First-principles data

[r2SCANh] monoclinic LiRh₂O₄ (P2/m) (remark: the magnetic order is undecided): magnetization M = 0.00 μB/atom
[r2SCAN+rVV10] Hg2GeTe2Se2 (C2), (001) surface: E_surf = 0.43 J/m2
[r2SCAN+U+rVV10] rhombohedral WTeO₆ (R3̄): volume = 11.8 Å3/atom
[hybrid DFT (HSE06)] tetragonal Sn₂GeO₄ (P4₂/mbc): calculated minimum vertical gap between the valence and conduction bands = 2.26 eV, calculated E_gap with SO coupling = 2.24 eV
[HSE06+D3] rhombohedral Ca₂Zn₂As₂Te (R3̄m): volume = 22.7 Å3/atom
[DFT (r2SCAN)] DyUO4 (I41/amd) (remark: 4f moments left out): maximum local moment m_max = 0.95 μB, magnetization = 0.15 T, magnetic energy difference ΔE = E_other − EFM (lowest-energy other order) = 5 meV per magnetic atom
[DFT (r2SCAN)] hexagonal Sc₂Hf₃Si₃ (101̄2) surface (P6₃/mcm): E_surf = 1.69 J/m2
[DFT (r2SCAN)] Y3RuTe2 (C2/m): K0 = 65 GPa
[hybrid DFT (HSE06)] monoclinic Li₃Mg₂NbO₆ (C2/m): calculated minimum vertical gap between the valence and conduction bands = 5.25 eV, calculated E_gap with SO coupling = 5.25 eV, crystallographic density Dx = 3.89 g/cm^3, ΔE vs. competing phases = 6 meV atom⁻¹
[DFT (r2SCAN)] tetragonal Zn₂GeSiP₄ (I4̄): formation energy = -0.35 eV/atom
[hybrid DFT (HSE06)] wurtsalt ZnZrN₂: calculated band-gap energy = 3.25 eV
[NEVPT2] hexagonal Zn₂Ti₃O₈ (P6₃mc): E(³T_2) of Ni²⁺ = 0.99 eV, Ni²⁺ ³T_1(F) absorption band energy = 1.68 eV, Ni²⁺ ³A_2 → ³T_1(P) transition energy = 3.30 eV
[hybrid DFT (HSE06)] Cs2Mg5B4N8 (C2/c): calculated band-gap energy = 3.76 eV
[DFT (r2SCAN)] tetragonal ScAlTe (P4/nmm): magnetization M = 0.24 μB/atom
[DFT (r2SCAN)] tetragonal YPt₅Al (P4/mmm): rigidity modulus = 69 GPa, modulus of elasticity in tension = 183 GPa
[DFT (r2SCAN)] cubic NiPtZn₃Si (F4̄3m): formation energy = -0.37 eV/atom